First-principles data

| compound | space group | theory | result |
|---|---|---|---|
| tetragonal Pb₂Al | I4/mmm | PET-OMat-S (machine-learned potential) | G_VRH 5.13 GPa; Hill Young's modulus EH 14.63 GPa; C11 55.02 GPa; C12 29.20 GPa; C13 26.66 GPa; C33 32.31 GPa |
| monoclinic Hg₅MnSe₂Te₄ | Cm | MACE-MPA-0 (machine-learned potential) | G_VRH 12.71 GPa; Hill Young's modulus EH 34.20 GPa |
| trigonal Mg₂PBr | P3m1 | PET-MAD-S 1.6 (machine-learned potential) | G_VRH 21.84 GPa; Hill Young's modulus EH 57.27 GPa; C11 98.26 GPa; C12 29.49 GPa; C13 23.72 GPa; C33 104.3 GPa |
| tetragonal Li₃AgO₃ | P4₂/mnm | LDA+U | G_VRH 32.64 GPa; Hill Young's modulus EH 85.98 GPa; C11 111.3 GPa; C12 47.34 GPa; C13 66.28 GPa |